DFT results

Compound	System	Theory	Remark	Result
gaseous Y(vinyl)Cl2	name: dichloro(vinyl)yttrium	r²SCAN-D4//ωB97X-D3(BJ)	not checked against measurements	VIE 9.51 eV; first adiabatic ionization energy (cation relaxes to a rearranged structure) 8.48 eV; vertical first electron affinity 0.92 eV; adiabatic electron affinity 1.16 eV; vertical electron detachment energy of the anion 1.35 eV
bond scission of adsorbed CF3CHO that gives CF3CO* and H* on ruthenium (0001)	-	rev-vdW-DF2	-	TS C···H distance (bond cleavage) 1.50 Å; magnitude of the imaginary vibrational wavenumber at the saddle point, slab kept rigid 592 1/cm; q_Bader(ads) at the TS -0.74 e; ZPVE correction to the forward barrier height -0.15 eV
interstitial F at the tetragonal MoSi2(110)/Ti-terminated TiN(111) interface	solute coverage 1 atom per 0.71 nm², 4:9 coincidence cell, 0.1° rotation, TiN strained 0.9% and 0.6%	r2SCAN meta-GGA	not checked against measurements; an idealized interface, with no sites tried inside the TiN; the conductor would break within itself first	free surface segregation energy, bulk MoSi2 interstitial site → MoSi2 fracture surface (negative when surface-bound) -6.37 eV
thermal ALD of RhSi on Si-terminated MnP-type RhSi(011) (axes b < a < c) from Rh(CH2CHCH2)3, then SiH2Cl2	doses: 10 Pa for 2 s then 100 Pa for 10 s, with 5 s purges	a mean-field microkinetic model on rev-vdW-DF2 (worse than guessing on published processes)	this model missed its lab check; growth from the precursor alone may be false; the precursor already loosens a ligand as it lands; the model has no sink for the precursor's carbon, so any that stays limits growth; some by-products' volatility is assumed; no growth of RhSi, with solid C favoured; that may be false, as this functional puts deposition too far uphill; not yet steady	net Rh atom uptake per ALD cycle at 100 °C 0.013 atoms/nm²; net Si atom uptake per ALD cycle at 100 °C 0.011 atoms/nm²; net Rh atom uptake per ALD cycle at 200 °C 0.078 atoms/nm²; net Si atom uptake per ALD cycle at 200 °C 0.0081 atoms/nm²
acetone adsorbed on bare Ge(100), with buckled dimers (p(2×2))	molecular adsorbate, areal density 0.78 nm⁻²	r²SCAN+rVV10	-	net Bader charge of the adsorbate -0.78 e; vacuum-level change caused by the adsorbate -0.12 eV
H-covered Si(110)	reaction SiHCl(g) + H* → SiH2Cl* (insertion in a surface bond) at a surface Si atom, 1.25 nm² surface cell	transition-state theory on rev-vdW-DF2//r²SCAN+rVV10	not checked against measurements	decadic logarithm of the rate per available site in 1/s, from the gas phase over the barrier, at 1 Torr and 600 °C 4.1; decadic logarithm of the rate per available site in 1/s, from the gas phase over the barrier, at 1 Torr and 800 °C 3.7; decadic logarithm of the rate per available site in 1/s, from the gas phase over the barrier, at 1 Torr and 1000 °C 3.5; log10 of the rate constant in s⁻¹ from the adsorbed state at 400 °C 11.1; log10 of the rate constant in s⁻¹ from the adsorbed state at 600 °C 11.4; log10 of the rate constant in s⁻¹ from the adsorbed state at 800 °C 11.6
amorphous indium-gallium oxide (1:2 In:Ga)	Ga atom (bonded to 6 O; 3.81 Å from the defect) at interstitial H (charge +1; as a hydroxyl; nearest metals Ga at 2.5 Å, Ga at 2.5 Å, Ga at 2.7 Å, Ga at 3.3 Å and Ga at 3.5 Å)	LAK on r²SCAN geometries	such values missed their lab check; a learned potential made the glass	⁷¹Ga QCC (C_Q) -25.7 MHz
RhCl(PF3)2 adsorbed on Rh(211)	-	RPBE//rev-vdW-DF2	the same calculation in rev-vdW-DF2 missed its lab check; a bond is so stretched that an adsorbate may be little more than its pieces; some starts fell apart, so it may be short-lived	E_ads (negative if bound) -2.22 eV; formation energy relative to Rh(s), HCl(g), HF(g), PH3(g) and H2(g) -4.34 eV